We ran MACE-MPA-0 (machine-learned potential) on NiMn₂Zn [P4/mmm] and found that its elastic constant C44 is 116.8 GPa, its Poisson's ratio (Hill average) is 0.340, its longitudinal speed of sound in a polycrystal is 5.116 km/s, its transverse speed of sound in a polycrystal is 2.520 km/s and its elastic Debye temperature is 357.2 K.
We ran LDA on CuPt-ordered InGaSb2 [R3m] (at 6 GPa) and found that its volume is 28.0 Å³/atom.
When Al5PAs4 [I-4m2] is calculated with GGA-PBE, the density is 3.364 g/cm³, the mean distance to the nearest neighbour is 2.456 Å, the lattice constant a is 4.023 Å, the lattice constant c is 28.39 Å and the mean distance from the Al site to its 4 nearest neighbours is 2.462 Å.
When Hf₂Pt₂SSe₇ [P3m1] ((0001) in-plane biaxial strain of +1.5%, no out-of-plane cell relaxation) is calculated with PBE+D3(BJ), the mean distance to the nearest neighbour is 2.582 Å, the shortest distance from Se to its first shell of neighbours is 2.522 Å and the longest distance from Se to its first shell of neighbours is 2.694 Å.